Computed values

* oxygen-vacancy–nitrogen complex near the amorphous SiO2/amorphous InGaZnO4 interface (model no. 2), 2.3 Å into the amorphous InGaZnO4 from interface 1: r2SCAN (remark: one site in one model; the defect moves or rebonds away from this site; an unsure charge correction; a lower structure may be missing; not checked against measurements) passivation reaction energy referenced to N2 molecules, with the Fermi level at mid-gap of amorphous InGaZnO4 (negative = exothermic) 2.28 eV, DFT reaction energy of NH3 passivation with 3/2 H2 by-product, E_F at mid-gap in amorphous InGaZnO4 (negative values exothermic) 3.27 eV
* O vacancy plus N close to the interface between amorphous Al2O3 and β-phase Ga2O3(-201), 1.1 Å into the amorphous Al2O3 from interface 1: HSE06 (remark: one site in one model; a lower structure may be missing; not checked against measurements) passivation reaction energy (negative if exothermic) exchanging atoms with N2 molecules (Fermi level at mid-gap of β-Ga2O3) 1.31 eV, passivation reaction energy (negative if exothermic) from NH3, releasing 3/2 H2 (Fermi level at mid-gap of β-Ga2O3) 2.43 eV